| Crystal | Symmetry | Theory | N(E_F) [per eV per atom] |
|---|---|---|---|
| BaCu₄Si₂ | I4/mcm | r²SCAN | 0.38 |
| MnPd₂Au₆ | C2/m | r²SCAN | 0.27 |
| SrMg2Zn2In2 | R-3m | r²SCAN | 0.26 |
| CaZrPd₂ | P4/mmm | r²SCAN | 0.63 |
| Y₆IrSi₂ | P-62m | r²SCAN | 0.55 |
| BaGa₂Al₄ | Cmmm | r²SCAN | 0.30 |
| bismuth | I4/mmm | r2SCAN+rVV10 | 0.48 |
| La₃Rh₄Ge₂ | C2/m | r²SCAN | 0.48 |